Calculated properties

| Crystal | Space group | Case | Method | Remark | Formation energy [eV] |
|---|---|---|---|---|---|
| ordered PtIn1.5Ga0.5 | P-4m2, no. 115 | neutral gallium self-interstitial (Ga_i), 24-atom cell, from the pure elements | AM05 | doubtful: it includes the strain energy of another functional's geometry | 0.59 |
| ordered NiSi0.25Ge0.75 | Pm, no. 6 | neutral nickel monovacancy (V_Ni) (site 4 of 4), 32-atom cell, from the pure elements | GGA-PBE | doubtful: it includes the strain energy of another functional's geometry | 1.01 |
| ordered NiAs0.5Sb0.5 | P-6m2, no. 187 | neutral antimony monovacancy (V_Sb), 32-atom cell, from the pure elements | GGA-PBEsol | - | 2.13 |
| Cd3ZnS4 | P-42m | neutral Zn interstitial, under -0.5% of biaxial strain in the (001) plane, 32-atom cell, from the pure elements | PET-OMat-S (machine-learned potential) | - | 2.13 |
| TiIrSi2 | P2_1/m, no. 11 | neutral titanium monovacancy (V_Ti), 32-atom cell, from the pure elements | GGA-PBEsol | - | 1.35 |
| InGa2Al3N6 | Cm | neutral N vacancy (next to 3 Al and 1 Ga), 36-atom cell, from the pure elements | GGA-PBE | - | 4.80 |
| PtSe2 | - | neutral Se vacancy in a sheet, 36-atom cell, Pt-rich | GGA-PBEsol | - | 1.52 |
| ordered In0.8Al0.2As | Cm, no. 8 | neutral arsenic monovacancy (V_As) (site 1 of 5), 30-atom cell, from the pure elements | GGA-PBE | - | 3.20 |
| stishovite (SiO2) | P42/mnm | neutral O vacancy, 24-atom cell, O-rich | revPBE+D3(BJ) | doubtful: it includes the strain energy of another functional's geometry | 6.45 |
| ordered Ta0.5Nb0.5N | Cm, no. 8 | neutral niobium monovacancy (V_Nb) (6-fold site), 24-atom cell, from the pure elements | MACE-MPA-0 (machine-learned potential) | - | 2.79 |
| Zn2SSe | R3m | neutral Zn interstitial, 28-atom cell, from the pure elements | MACE-MPA-0 (machine-learned potential) | - | 2.25 |
| RbAlSiO4 | P63 | neutral Si vacancy, 42-atom cell, from the pure elements | GGA-PBE | - | 15.69 |